- orthorhombic PtMn2 in Immm: GGA-PBEsol (remark: not the ground state) net magnetic moment μ 2.58 Bohr magnetons per atom